Within GGA-PBEsol, a Ge atom occupying a C lattice site in TaMoCN (No. 160) (on 1 of 7 sublattice sites) is found to have a substitutional energy of 2.77 eV.
Within MACE-MPA-0 (machine-learned potential), a Te atom occupying a Br lattice site (13-fold site) in phosgenite-type Pb2CO3Br2 (on 1 of 8 sublattice sites) is found to have a substitutional energy of 1.84 eV.
Zr substituting for Y (site 3 of 3) in Y3In2Al2GaN8 (Cm) (1 in 6) was studied in GGA-PBE (remark: doubtful: it includes the strain energy of another functional's geometry), where its substitutional energy equals -0.08 eV.
Within rVV10, Fe substituting for Mo in WMoSSe3 (Pmn21) (1 in 4) is found to have a substitutional energy of 2.31 eV.
A P atom occupying a C lattice site (next to 4 Ta) in TaSiC2 (No. 186) (on 1 of 24 sublattice sites) was studied in GGA-PBE, where its substitutional energy equals 0.57 eV.
A Ge atom occupying a Sn lattice site in Mg2SnSiN4 (No. 82) (on 1 of 4 sublattice sites) was studied in SevenNet-0 (machine-learned potential), where its substitutional energy equals -0.84 eV.
Within r²SCAN, an Al atom occupying a Si lattice site (site 1 of 2) in coesite (SiO2) (on 1 of 8 sublattice sites) is found to have a substitutional energy of 2.55 eV.
Within MACE-MPA-0 (machine-learned potential), an Au atom occupying an Ag lattice site (site 1 of 4) in AgAl (No. 156) (on 1 of 16 sublattice sites) is found to have a substitutional energy of -0.17 eV.
Within PBE+D3(BJ), a Cd atom occupying an Au lattice site (site 3 of 3) in Cu4InAu3Sn4 (No. 99) (on 1 of 6 sublattice sites) (remark: doubtful: it includes the strain energy of another functional's geometry) is found to have a substitutional energy of 0.45 eV.
Zn substituting for Ga in In3GaSe2S2 (P3m1) (under -3% of biaxial strain in the (0001) plane, 1 in 4) was studied in PBE+D3 (remark: doubtful: it includes the strain energy of another functional's geometry), where its substitutional energy equals 0.73 eV.
A Sb atom occupying a S lattice site in HgS (No. 154) (on 1 of 12 sublattice sites) was studied in PBE+D3 (remark: doubtful: it includes the strain energy of another functional's geometry), where its substitutional energy equals 1.38 eV.
Within r²SCAN, a Ba atom occupying a K lattice site in KMgP (No. 67) ((110) biaxial strain ε_∥ = -4.5% (ordered-cell indexing), 1 of 8 sublattice sites) is found to have a substitutional energy of 0.56 eV.
A Ge atom occupying a P lattice site (site 3 of 3) in In3Al4P3As4 (No. 160) (on 1 of 12 sublattice sites) was studied in GGA-PBE (remark: doubtful: it includes the strain energy of another functional's geometry), where its substitutional energy equals 1.56 eV.
Within WC, a Cu atom occupying a Mg lattice site in MgO (No. 225) (on 1 of 16 sublattice sites) (remark: doubtful: it includes the strain energy of another functional's geometry) is found to have a substitutional energy of 5.12 eV.
A Sc atom occupying a Ga lattice site in wurtzite GaAs (on 1 of 24 sublattice sites) was studied in r2SCAN+rVV10 (remark: doubtful: it includes the strain energy of another functional's geometry), where its substitutional energy equals -0.76 eV.
Within rev-vdW-DF2, a Si atom occupying a Sb lattice site in ordered InSb0.25P0.75 (No. 215) (on 1 of 4 sublattice sites) (remark: doubtful) is found to have a substitutional energy of 0.92 eV.
Within GGA-PBE, As substituting for Te (next to 4 Zn) in MgZn2Te3 (P3m1) (1 in 12) (remark: doubtful: it includes the strain energy of another functional's geometry) is found to have a substitutional energy of 1.38 eV.
Within SevenNet-0 (machine-learned potential), Ru substituting for Ni (site 1 of 2) in CoNi3Si8 (Cmmm) (1 in 6) is found to have a substitutional energy of -0.17 eV.
A Si atom occupying a C lattice site (site 3 of 3) in Hf2Ti4C3N3 (No. 1) (on 1 of 6 sublattice sites) was studied in PET-MAD-S 1.6 (machine-learned potential), where its substitutional energy equals 3.38 eV.
Within GGA-PBEsol, Se substituting for Sb in Al3SbAs2 (Imm2) (1 in 5) is found to have a substitutional energy of -0.33 eV.
Within PBE+D3, a P atom occupying an O lattice site (site 2 of 4) in ordered Cd0.25Zn0.75O (No. 156) (on 1 of 16 sublattice sites) (remark: doubtful: it includes the strain energy of another functional's geometry) is found to have a substitutional energy of 4.10 eV.
Co substituting for Fe in collapsed tetragonal CaFe2As2 (I4/mmm) (1 in 10) was studied in GGA-PBEsol, where its substitutional energy equals -0.21 eV.
Cu substituting for Ni in Ni (Fm-3m) (1 in 27) was studied in MACE-MPA-0 (machine-learned potential), where its substitutional energy equals 0.19 eV.
Within MACE-MPA-0 (machine-learned potential), a Ga atom occupying a Co lattice site in CoNiAl2 (No. 123) (on 1 of 8 sublattice sites) is found to have a substitutional energy of 1.94 eV.